DFT results

PuCm₆O₁₂ (R3̄) by r²SCAN -> NN Pu–O separation 2.15 angstrom, Cm–O nearest-neighbor distance 2.28 angstrom
Ruddlesden–Popper Ba₃Sn₂O₇ by r²SCAN -> mean Bader basin volume V_Bader of Ba 23.0 Å3, mean Bader basin volume V_Bader of Sn 9.6 Å3, mean Bader basin volume V_Bader of O 13.9 Å3
Ba₂CePaP₄ (P2/m) by r²SCAN+rVV10 -> Ba 5d partial density of states at the Fermi level per eV per Ba atom 0.20, Ce 5d partial density of states at the Fermi level per eV per Ce atom 0.13, Ce 4f partial density of states at the Fermi level per eV per Ce atom 3.05, Pa 6d partial density of states at the Fermi level per eV per Pa atom 0.15, Pa 5f partial density of states at the Fermi level per eV per Pa atom 0.16, P 3p partial density of states at the Fermi level per eV per P atom 0.013
Sc₉C₂Bi₃ (P3̄m1) by r²SCAN -> elastic constant C11 155 GPa, elastic constant C12 52.3 GPa, elastic constant C13 45.0 GPa, elastic constant C33 159 GPa, elastic constant C44 38.5 GPa, elastic constant C14 -11.8 GPa
C₂₀H₂₈N₄NiO₁₄ (P1̄) by r²SCAN+rVV10 -> heat of formation -0.58 eV per atom
Ga₄BiSb₂Te (I4̄2m) by r²SCAN+rVV10 -> Bi 6p-band center vs. EF (occupied states) -3.72 eV, Sb 5s orbital occupancy per atom 1.5, Sb 5s-band center vs. EF (occupied states) -10.60 eV, Sb 5p orbital occupancy per atom 3.3, Sb 5p-band center vs. EF (occupied states) -4.06 eV, Te 5s orbital occupancy per atom 1.6
C₃₈H₂₂Br₂N₂O₆Zn (P1̄) by r²SCAN + SOC -> r2SCAN band gap with spin-orbit coupling 1.61 eV
MoFeIr₂ (I4/mmm) by r²SCAN -> calculated band gap including spin-orbit coupling 0.00 eV